Calculated properties

| compound | symmetry | case | method | result |
|---|---|---|---|---|
| CdO | I4/m | neutral Cd vacancy, 24-atom cell | DFT-r2SCAN | average outward breathing displacement of the defect's nearest neighbours 0.358 angstrom; largest displacement of a host atom 0.956 angstrom |
| HfZrV₄ | F-43m, no. 216 | neutral Zr(V), 24-atom cell, μ_i = μ_i(pure element) | DFT-r2SCAN | E_form 0.53 eV |